First-principles data

rhombohedral La₂FeAlO₆ (space group R-3) by r²SCAN+U → average volume per atom 11.6 Å³/atom
Bi2WO4(TeO3)2 (space group C2/c) by r²SCAN+rVV10 → average volume per atom 14.2 Å³/atom